α-cristobalite SiO2(101) surface with 4.9 single silanol groups per nm², loss peak (mostly the antisymmetric C-H stretch of CH3 bonded to Si) in the infrared difference spectrum (after less before, reacting groups only, field normal to the surface, 20 cm-1 line width) of the step O-SiMe3* + Si2Cl6 → O-Si(SiCl3)Cl2* + SiMe3Cl (earlier: SiMe3(NMe2) binds at O-H and loses NMe2 as HNMe2; SiCl3 = trichlorosilyl), 1.6 nm² cell by r2SCAN+rVV10 (remark: not checked against measurements; the product may have lower forms) => loss of infrared intensity per cell, expressed as that of a single line of equal height 16 km/mol
clean m-HfO2(-111), Hf atom (bonded to 4 I, and to 2 O of the surface) of intact adsorbed HfI4, coverage 0.76 per nm² by PBEsol ΔSCF on r2SCAN+rVV10 geometries (remark: its lab check passed, but had no case like this; its calibration, in a metal, may not carry over; less sure for a transition metal in a compound) => Hf 4f7/2 binding energy (referenced to the vacuum level of the adsorbate-free surface, calibrated to one measured line) 21.52 eV
niobium interstitial in amorphous InGaZnO4, charge +5, mean over cells by r²SCAN (remark: a learned potential made the glass) => Q_Bader(Nb) at the initial minimum of the migration path 2.86 e, total magnetic moment in the initial state of migration 0.0 μ_B, shortest interatomic distance to Nb in the initial state of migration 1.84 Å, elastic strain energy of the glass network at the start of migration 9.82 eV
missing O atom near the interface of a HfO2 film on Ge(001), 0.2 Å into the amorphous HfO2 from interface 2, the lower (001) face of Ge against HfO2, at a site bonded to 2 Ge + 1 Hf by HSE06 (remark: one site in one model; one charge is only metastable; includes a wider rearrangement of the stack; this method missed its lab check; includes rebonding) => mass-weighted distortion ΔQ (0/-2) 31.2 amu^½ Å
In-Ga-Zn oxide (amorphous, 3:1:1 metal atomic ratio), O atom (of a hydroxyl; neighbours In at 2.10 Å (which has 6 O), In at 2.11 Å (5 O), In at 2.25 Å (6 O); H at 0.991 Å; 0.99 Å from the defect) at interstitial H (charge +1; as a hydroxyl; nearest metals In at 2.3 Å, In at 2.6 Å, In at 2.7 Å, In at 2.9 Å and In at 3.3 Å), 1 eV broadening, energy scale calibrated to ZnO's measured peak by LAK with a full core hole on r2SCAN geometries (remark: not checked against measurements; a learned potential made the glass; includes a lasting rearrangement of the glass) => O K-edge absorption cross section at the 1st of 3 peaks 1.05 Mb, maximum cross-section σ_max of O K-edge absorption peak 2 of 3 0.86 Mb, oxygen K-edge X-ray absorption cross section at peak 3 of 3 0.90 Mb
hafnium zirconium oxide (HfZrO4) (space group Pc), interstitial O, net spin 1 μB at charge -1 and 0 μB at charge -2 by HSE06 + one-dimensional multiphonon theory (remark: one charge is never the lowest (negative U); the host also self-traps holes; from an extrapolated curve; near or past the s-wave limit, so it only shows fast capture; depends on where the coupling is taken; such values missed their lab check badly, and real capture can be far faster) => hole-capture cross section of the -2 charge state at 300 K, direct multiphonon process 7.3e-14 cm², hole-capture cross section of the -2 charge state at 150 K, direct multiphonon process 1.3e-13 cm², hole-capture cross section of the -2 charge state at 450 K, direct multiphonon process 5.1e-14 cm², Cp (300 K, direct multiphonon capture, defect charge q = -2 before capture) 5.4e-07 cm³/s, Ea(σp) near 300 K, q = -2 before capture -0.02 eV
In-Ga-Zn oxide (amorphous, 2:3:1 metal atomic ratio), O atom (neighbours In at 2.08 Å (which has 6 O), In at 2.13 Å (5 O), In at 2.14 Å (6 O)), defect-free, quenched sample 1, 1 eV broadening, energy scale calibrated to ZnO's measured peak by r2SCAN with half a core hole (remark: not checked against measurements; a learned potential made the glass) => O K-edge absorption cross section at the 1st of 3 peaks 0.96 Mb, maximum cross-section σ_max of O K-edge absorption peak 2 of 3 0.76 Mb, oxygen K-edge X-ray absorption cross section at peak 3 of 3 0.77 Mb
Al3Sc intermetallic (space group Pm-3m), F interstitial complexed with a missing Sc atom by r²SCAN => defect relaxation volume (216-site supercell) 2.4 Å^3, d_min(defect–Al) 1.92 Å, d(F–vac) 1.61 Å, Bader charge of the F defect atom -1.10 e
dication [Bi(HSO4)(H2O)7]²⁺ in water, dodecahedral, singlet, ligand bound by 1 sulfuryl O, protonated at sulfuryl O; ligand, in any protonation state: sulfate by B3LYP-D4/C-PCM with no outer waters => r(O–H) for the most positive H 0.973 Å, zero-point energy (ZPE) 524.7 kJ/mol, coordination number of Bi 8
gaseous GeF4(PMe3), name: tetrafluoro(trimethylphosphine)germanium by binary-encounter-Bethe (BEB) theory on Hartree-Fock orbitals with an ωB97M-V threshold (remark: this method missed its lab check) => maximum of the total ionization cross section σ_ion(E) for electron collisions 16.5 Å²
isolated slab with 8 metal-atom layers built from bulk ferroelectric Pca21 ZrO2 in the (101) orientation, polar axis c, with 1 H2O taken up on each face and 1 × (H⁺ taken off on the positive face and H⁺ added on the negative face) per 37 Å² cell by r2SCAN on r2SCAN+rVV10 geometries (remark: not checked against measurements; the bare film is only metastable) => ΔE per cell for H2O uptake by the bare film (ΔE < 0 is favorable) -4.870 eV
In-Ga-Zn oxide (amorphous, 1:1:2 metal atomic ratio), Zn atom (bonded to 4 O; 4.00 Å from the defect) at an O vacancy holding two H (charge 0; as two H on metals; the missing O was bonded to 1 Ga and 2 Zn; nearest metals Ga at 1.9 Å, Zn at 1.9 Å, Zn at 2.1 Å, Zn at 3.1 Å and Ga at 3.3 Å) by r²SCAN (remark: such values missed their lab check; a learned potential made the glass) => ⁶⁷Zn quadrupolar coupling constant C_Q 37.8 MHz, EFG tensor asymmetry 0.47
In-Ga-Zn oxide (amorphous, 1:3:6 metal atomic ratio), O atom (bonded to 2 Ga and 1 Zn at 1.84 to 2.04 Å), defect-free, quenched sample 6 by r2SCAN with semicore states (remark: such values missed their lab check; a learned potential made the glass) => NQCC C_Q for ¹⁷O 4.71 MHz
bare Mo(110), band of the bend of NH bonded to two Mo and N (the higher in wavenumber of 2 such; one mode per cell) at the reacting site after the step N2H4 → NHNH2* + H* (N2H4 dissociates at a bond to H), 1.1 nm² cell by rev-vdW-DF2 (remark: not checked against measurements; the product may have lower forms) => integrated IR absorption intensity per cell, polarised along the surface normal 0.0 km/mol
hydroxylated α-Al2O3(0001), with 15.3 bridging OH per nm², band of the O-H stretch of hydrogen-bonded OH bonded to two Al and Hf (one mode per cell) at the reacting site after the step O-H* + O-Hf(OH)3* → (O)2Hf(OH)2* + H2O (earlier: HfCl4 binds at O-H and loses Cl as HCl, then H2O replaces the grafted group's Cl with OH, releasing HCl (three times)), 1.4 nm² cell by PBEsol (remark: such values missed their lab check in r2SCAN+rVV10; the product may have lower forms) => harmonic vibrational frequency 3295 cm-1
initially clean Si(100)-p(2×2) with buckled dimers after adsorption of 10.2 I atoms per nm², 1.18 nm² cell by RPBE//r2SCAN+rVV10 (remark: a rebuilt layer, which a real surface needn't reach; r2SCAN+rVV10 missed its lab check on level shifts) => shift of the vacuum level from the unmodified surface, relative to the potential deep in the slab 0.20 eV
beta-Ga2O3, Ca incorporated on the Ga sublattice complexed with Cl incorporated on the O sublattice, charge +1, spin 1/2, on the O site with 3 Ga at a mean 1.91 Å and the Ga site with 6 O at a mean 2.00 Å, about C1 symmetry by PBEsol on HSE06 geometries => sum of Ca atomic spin populations 0.00 electrons, sum of Cl atomic spin populations 0.00 electrons, sum of Ga atomic spin populations -0.01 electrons, sum of O atomic spin populations 1.01 electrons
layered hexagonal ZnO, held flat, with La substituted on 8.33% of cation sites and 4.17% of cation sites left vacant for charge compensation, stress-free, one quasi-random Zn42La4O48 cell by PBEsol (remark: not checked against measurements) => relative energy with respect to the wurtzite phase 120.2 meV per formula unit
cadmium telluride (CdTe) (space group F-43m), in compression along [100], other stresses relaxed by r²SCAN (remark: on a k-mesh that may miss the band edges) => computed bandgap under a compressive strain of 22% 0.70 eV, computed bandgap under a compressive strain of 24% 0.64 eV, computed bandgap under a compressive strain of 26% 0.46 eV, computed bandgap under a compressive strain of 28% 0.23 eV
a-SiBCN containing 8 at.% H (Si28B24N54C8H10 cell), reaction B-N + HBr → B-Br + H-N of one molecule with one B-N bond, at one 1.43 Å bond picked as typical, with the attacked B bonded to 2 N and 1 C, and the leaving N to 2 B and 1 Si at angles of 107° and 120° to the bond by r2SCAN+rVV10 (remark: the glass is a bond-switching model; this glass's gap and easiest reactions may be those of defects) => ΔZPE of the pre-reaction complex (vs. free molecule + bare glass) 0.04 eV
reaction Cu(iPr-amd)* → Cu(CH3CH(CH3)NC(CH2)NCH(CH3)CH3)* + H* on Al/Cu-terminated η2-CuAl(001) (axes b < c < a), iPr-amd: N,N'-diisopropylacetamidinate by rev-vdW-DF2 => carbon-hydrogen distance in the activated complex (bond being broken) 1.59 Å, magnitude of the imaginary vibrational wavenumber at the saddle point, slab kept rigid 859 cm-1, net charge on the adsorbate at the saddle point (Bader partitioning) -1.63 e, zero-point energy correction to the forward activation energy -0.24 eV
a free-standing (0001) film of 7 cation layers cut from α (corundum, R-3c) Al2O3, indexed on a 4.8 × 4.8 × 13.0 Å cell, 2×2 cell, bare, doped with 2 Ca for Al and 1 O vacancy per 78 Å² cell, dopants in the outermost cation layer by r2SCAN+rVV10 (remark: not checked against measurements) => mean change on doping in the bond vectors of cation layer 7, counted from the face near the dopants 0.00 Å
added helium atom in amorphous Ti35Si22N43, in one cell, at the highest saddle of the easiest endless path, with nearby atoms N 1.99, Ti 1.99, N 2.03, Ti 2.30, Ti 2.43 Å away, without zero-point energy by RPBE on rescaled r2SCAN geometries (remark: not checked against measurements; the glass itself settled at a site, which makes this unsure; a most stable site has a host atom moved to another place, and a lower one may have been missed; for H in metallic glasses such barriers are mostly above the measured ones; a learned potential made the glass) => energy barrier to diffusion E_diff 2.05 eV
reaction Al(CH3CH(CH2)CH3)2(EtCp)* → Al(CH3CH(CH2)CH3)(EtCp)* + CH3CH(CH2)CH3* on Al-terminated Ni2Al3(10-11) by harmonic transition-state theory on RPBE//rev-vdW-DF2 (remark: the barrier may be too low, as DFT didn't follow the whole path) => log10 of the reactive sticking coefficient at 300 °C -11.5
In-Ga-Zn oxide (amorphous, 10:1:1 metal atomic ratio), O atom (bonded to 4 In; 3.76 Å from the defect) at an O vacancy (charge +2; the missing O was bonded to 2 In and 1 Zn; nearest metals Zn at 2.2 Å, In at 2.3 Å, In at 2.9 Å, Ga at 3.0 Å and In at 3.6 Å) by HSE06 on r2SCAN geometries (remark: such values missed their lab check; a learned potential made the glass) => NQCC C_Q for ¹⁷O 2.43 MHz
amorphous Ta2O5 surface with an OH density of 4.7 nm⁻², reaction O-Zr(NEtMe)3* + H2O → O-Zr(NEtMe)2(OH)* + HNEtMe (co-reactant's ligand exchange; following O-H* + Zr(NEtMe)4 → O-Zr(NEtMe)3* + HNEtMe; the grafted Zr is bonded to one O and one OH of the surface), 1.27 nm² cell by ωB97M-V//r2SCAN+rVV10 (remark: r2SCAN+rVV10 missed its lab check on barriers; a barrierless path may exist; a higher saddle may lie on the way; a lower path may exist; one patch of a glass that a learned potential made; other bonds change too; the path ends above the lowest product, and the step's own rise may be far lower; the saddle covers only a later part of the step) => energetic span δE, max(Ej − Ei) with state j after state i, desorption included 1.06 eV
thermal ALD of RuAl on Al/Ru-terminated RuAl(110) from Ru(acac)2(CO)2, then AlH(CH3)2, doses: 10 Pa for 2 s then 100 Pa for 10 s, with 5 s purges, acac: acetylacetonate by a mean-field microkinetic model on optB88-vdW//rev-vdW-DF2 (worse than guessing on published processes) (remark: this model missed its lab check; the model has no sink for the precursor's carbon, so any that stays limits growth; no growth of RuAl, with solid C favoured; that may be false, as this functional puts deposition too far uphill; the co-reactant alone keeps depositing its own metal; not yet steady) => net Al gain per ALD cycle at a substrate temperature of 300 °C 0.40 atoms/nm², net Ru gain per ALD cycle at a substrate temperature of 300 °C 0.00 atoms/nm²
cubic Y2O3, N incorporated on the O sublattice complexed with N incorporated on the O sublattice, charge -1, spin 1/2, about C2 symmetry, nucleus: Y with 5 O at 2.24 to 2.37 Å and 1 N at 2.28 Å, 2.28 Å from the atom with the most spin, mean of 2 alike by PBEsol on HSE06 geometries (remark: this charge is never the stable one) => Voronoi spin population of the atom 0.000 electrons
reaction Al(CH3CH(CH2)CH3)(Cp)* → Al(Cp)* + CH3CH(CH2)CH3* on Al/Cu-terminated θ-CuAl2(101) by rev-vdW-DF2 (remark: this method missed its lab check) => energy barrier for the surface reaction from the adsorbed initial state 0.65 eV
hydroxylated bixbyite In2O3(111), with 3.4 bridging OH per nm², reaction OH* + MeSO3H → O3SMe* + H2O (surface group's replacement), 1.78 nm² cell by RPBE//r2SCAN+rVV10 (remark: not checked against measurements; a barrierless path may exist; a higher saddle may lie on the way; a lower path may exist; the product isn't quite the equation's; the saddle covers only a later part of the step; the saddle covers only part of the step) => Ea,rev (from adsorbed products) 0.10 eV
HBr(ads) on bare monoclinic-phase WO3(001), coverage 0.92 per nm², reacted: split into Br (on W) and H (on O), 1 Br-H bond opened by HSE06-D3//r2SCAN+rVV10 (remark: not checked against measurements; other products may be lower) => reactive chemisorption energy, gas-phase reference (negative = exothermic) -0.46 eV
gaseous IrFCl2, name: dichlorofluoroiridium by G0W0@ωB97X-D3(BJ)//ωB97X-D3(BJ) (remark: not checked against measurements) => BE of occupied level 1 (levels counted from the highest, degeneracies grouped) 9.9 eV, BE of occupied level 2 (levels counted from the highest, degeneracies grouped) 10.2 eV, BE of occupied level 3 (levels counted from the highest, degeneracies grouped) 10.5 eV, BE of occupied level 4 (levels counted from the highest, degeneracies grouped) 10.6 eV, BE of occupied level 5 (levels counted from the highest, degeneracies grouped) 10.9 eV, BE of occupied level 6 (levels counted from the highest, degeneracies grouped) 10.9 eV